Calculated properties

We ran transition-state theory on optB88-vdW//r²SCAN+rVV10 on the reaction MoCl5 → MoCl4* + Cl* at a full inhibitor layer of butanethiol (bound by BuSH → C4H9S* + ½ H2; 5.0 per nm²), less one molecule per cell, on Mo(110), with half a layer of O in threefold hollows (2×1) (1.82 nm² cell, gas at 10 Pa) (remark: not checked against measurements; a product has no bond to the surface, and might desorb; an unconfirmed saddle; each molecule is taken to wait as the bound ion; the adsorbed precursor is ionized, so this holds only at about one per cell; the product can fall back, so it assumes a further step that takes 1 s; the reference layer relaxed to a lower form; with estimated vibrations) and found that its base-10 logarithm of the per-site net rate in s⁻¹ at 250 °C, assuming no competing reactions is -1.3, its base-10 logarithm of the per-site net rate in s⁻¹ at 400 °C, assuming no competing reactions is -3.5 and its base-10 logarithm of the per-site net rate in s⁻¹ at 550 °C, assuming no competing reactions is -5.4.

When the reaction Ru(acac)3 → Ru(acac)2* + acac* (Ru(acac)3 = tris(acetylacetonato)ruthenium) at a full inhibitor layer of aniline (bound by aniline → C6H6N* + ½ H2; 1.9 per nm²), less one molecule per cell, on bare Ru(0001) slab (in-plane cell area 1.57 nm²) is calculated with optB88-vdW//r²SCAN+rVV10 (remark: not checked against measurements; its electronic state is in doubt), the final-state energy with products adsorbed, relative to reactants at infinite separation is -2.19 eV.

When bis(tert-butylimido)bis(dimethylamido)molybdenum adsorbed on a full inhibitor layer of aniline (bound by aniline → C6H6N* + ½ H2; 2.7 per nm²), less one molecule per cell, on bare W(110) slab (in-plane cell area 1.48 nm²) is calculated with transition-state theory on rev-vdW-DF2//r²SCAN+rVV10 (remark: not checked against measurements; with estimated vibrations), the Arrhenius activation energy for molecular desorption (250 °C) is 0.92 eV, the base-10 logarithm of the rate constant for desorption of the intact molecule in s⁻¹ at 150 °C is 8.7, the base-10 logarithm of the rate constant for desorption of the intact molecule in s⁻¹ at 250 °C is 10.8 and the base-10 logarithm of the rate constant for desorption of the intact molecule in s⁻¹ at 350 °C is 12.2.

We ran transition-state theory on r²SCAN+rVV10 on the reaction [C4H10O3P]* + Mo(PhEt)2 → [C4H10O3P]Mo(PhEt)* + PhEt (Mo(PhEt)2 = bis(ethylbenzene)molybdenum) at a full inhibitor layer of butylphosphonic acid (bound by BuPO3H2 + OH* → PC4H10O3* + H2O; 3.4 per nm²), less one molecule per cell, on amorphous SiO2 with 4.1 OH per nm² (1.45 nm² cell, gas at 10 Pa) (remark: not checked against measurements; no saddle was found; one patch of a glass that a learned potential made; the products lie above the transition state; the slab has a lower form; with estimated vibrations) and found that its base-10 logarithm of the per-site net rate in s⁻¹ at 150 °C, assuming no competing reactions is -25.9 and its base-10 logarithm of the per-site net rate in s⁻¹ at 350 °C, assuming no competing reactions is -16.3.